Simulation summary

TlMn2In2Cl7 in C2/m by DFT-HSE06 => calculated direct gap Eg^dir 3.98 eV, calculated Eg (with SOC) 3.85 eV
Rb2LiTiSb2 in Ibam by r2SCAN+rVV10 => calculated direct gap Eg^dir 0.79 eV, calculated Eg (with SOC) 0.78 eV
rubidium cyanate in Ima2 by DFT-r2SCAN => calculated direct gap Eg^dir 5.30 eV
Zn3MnF8 in Cm by DFT-HSE06 => calculated direct gap Eg^dir 4.53 eV